DFT results

[hybrid DFT (HSE06)] NiTa2Se6, 2D sheet: density of states within about 0.4 eV of the Fermi level = 0.137 states/eV per atom
[rVV10] α-tin monoxide [P4/nmm], Ag on the Sn site, 1/16 substitution: density of states within about 0.4 eV of the Fermi level = 0.111 states/eV per atom
[LDA (VWN)] 1T-titanium disulfide [P-3m1]: density of states within about 0.4 eV of the Fermi level = 0.272 states/eV per atom
[DFT (r2SCAN)] tetragonal PtAu2 [I4/mmm], neutral Pt-on-Au antisite defect, 27-atom supercell: density of states within about 0.4 eV of the Fermi level = 0.478 states/eV per atom
[r2SCAN+D3(BJ)] monoclinic NbWS4 [Cm], vanadium on the Nb site (site 1 of 2), 1/6 substitution: density of states within about 0.4 eV of the Fermi level = 0.194 states/eV per atom, spin polarisation near the Fermi level = -44.51 %, net spin moment of the cell = 5.239 μB, largest spin moment on one atom = 1.323 μB
[SCAN+rVV10] Y7Au2Te2 [Imm2], Ag substituting for Au, 1 in 6: density of states within about 0.4 eV of the Fermi level = 0.857 states/eV per atom
[WC] cubic Nb6PtAg [Pm-3]: density of states within about 0.4 eV of the Fermi level = 1.071 states/eV per atom
[HISS] NiAu4Zn3 [P4/mmm], neutral Au vacancy (next to 6 Au, 4 Ni and 4 Zn), 32-atom cell: density of states within about 0.4 eV of the Fermi level = 0.259 states/eV per atom
[DFT (r2SCAN)] orthorhombic Sc2Zn3Si [Fmmm], neutral Sc monovacancy (next to 2 Sc, 4 Si and 8 Zn), 36-atom supercell: density of states within about 0.4 eV of the Fermi level = 0.485 states/eV per atom
[r2SCAN+SOC] tetragonal CuHf2Bi3 [P-4m2], Zn on the Cu site, 1/4 substitution: density of states within about 0.4 eV of the Fermi level = 0.501 states/eV per atom
[optPBE-vdW] tetragonal MoCoPt14 [P4/mmm]: density of states within about 0.4 eV of the Fermi level = 1.231 states/eV per atom, spin polarisation near the Fermi level = -9.50 %, largest spin moment on one atom = 2.016 μB
[HISS] hexagonal LaTiGe3 [P6_3/mmc], neutral Ge monovacancy, 30-atom supercell: density of states within about 0.4 eV of the Fermi level = 0.285 states/eV per atom
[optB86b-vdW] orthorhombic TaMoSi [Pnma]: density of states within about 0.4 eV of the Fermi level = 0.666 states/eV per atom
[hybrid DFT (HSE06)] orthorhombic IrWO5 [Amm2], neutral O monovacancy (next to 1 Ir and 1 W), 28-atom supercell: density of states within about 0.4 eV of the Fermi level = 0.192 states/eV per atom
[hybrid DFT (HSE06)] rhombohedral Hf8C5N3 [R-3m], neutral C monovacancy (site 1 of 3), 32-atom supercell: density of states within about 0.4 eV of the Fermi level = 0.190 states/eV per atom
[DFT (PBEsol)] alpha-Cr5Al8 [R3m]: density of states within about 0.4 eV of the Fermi level = 0.841 states/eV per atom, spin polarisation near the Fermi level = 0.09 %, largest spin moment on one atom = 0.811 μB
[DFT (r2SCAN)] tetragonal SrPd2ZnGa [I-4m2], neutral Ga interstitial, 25-atom supercell: density of states within about 0.4 eV of the Fermi level = 0.423 states/eV per atom
[DFT (r2SCAN)] B2 TiRu [Pm-3m], Ag on the Ti site, 1/16 substitution: density of states within about 0.4 eV of the Fermi level = 0.331 states/eV per atom
[DFT (PBEsol)] orthorhombic Fe5Al2Si [Fmmm], Ga on the Si site, 1/4 substitution: density of states within about 0.4 eV of the Fermi level = 0.779 states/eV per atom, net spin moment of the cell = 0.002 μB, largest spin moment on one atom = 2.091 μB
[DFT (PBEsol)] orthorhombic Ni4AuZn3 [Pmma], neutral Au-on-Zn antisite defect (site 2 of 3), 32-atom supercell: density of states within about 0.4 eV of the Fermi level = 0.659 states/eV per atom
[MS-B86bl] monoclinic HfCr2Al5 [C2/m], Nb on the Hf site, 1/4 substitution: density of states within about 0.4 eV of the Fermi level = 0.438 states/eV per atom, spin polarisation near the Fermi level = -20.29 %, net spin moment of the cell = 25.32 μB, largest spin moment on one atom = 3.145 μB
[SCAN+rVV10] Hf4ZrSe5Te5 [P3m1], neutral Hf vacancy (site 2 of 4), 45-atom cell: density of states within about 0.4 eV of the Fermi level = 0.199 states/eV per atom
[DFT (LDA)] Mg3NiPd2Ga3 [P-62m] (remark: doubtful): density of states within about 0.4 eV of the Fermi level = 0.394 states/eV per atom
[DFT (PBEsol)] tetragonal NbW2Mo5 [I4/mmm], neutral Mo-on-W antisite defect, 32-atom supercell: density of states within about 0.4 eV of the Fermi level = 0.511 states/eV per atom
[DFT (r2SCAN)] G-phase MnAl12, Cd on the Al site, 1/24 substitution: density of states within about 0.4 eV of the Fermi level = 0.299 states/eV per atom
[DFT (PBEsol)] ZrTi2TaN [P4/mmm]: density of states within about 0.4 eV of the Fermi level = 0.774 states/eV per atom
[DFT (r2SCAN)] orthorhombic Au3Zn13 [Amm2], neutral interstitial N, 32-atom supercell: density of states within about 0.4 eV of the Fermi level = 0.249 states/eV per atom
[DFT (LDA)] MgMnSi [P4/nmm], neutral Mg vacancy, 24-atom cell: density of states within about 0.4 eV of the Fermi level = 0.541 states/eV per atom, spin polarisation near the Fermi level = -23.77 %, net spin moment of the cell = 14.81 μB, largest spin moment on one atom = 2.147 μB
[hybrid DFT (HSE06)] rhombohedral Sc2Fe3Ir [R-3m], Co on the Fe site, 1/12 substitution: density of states within about 0.4 eV of the Fermi level = 0.289 states/eV per atom, spin polarisation near the Fermi level = -12.47 %, net spin moment of the cell = 27.19 μB, largest spin moment on one atom = 3.000 μB
[hybrid DFT (HSE06)] C14 Laves phase ScTc2 [P63/mmc], Zr substituting for Sc, 1 in 12: density of states within about 0.4 eV of the Fermi level = 0.605 states/eV per atom
[hybrid DFT (HSE06)] tetragonal AuAg2Sn2 [I4mm]: density of states within about 0.4 eV of the Fermi level = 0.312 states/eV per atom
[DFT (PBEsol)] orthorhombic Sr2Zn5Ge3 [Cmm2]: density of states within about 0.4 eV of the Fermi level = 0.261 states/eV per atom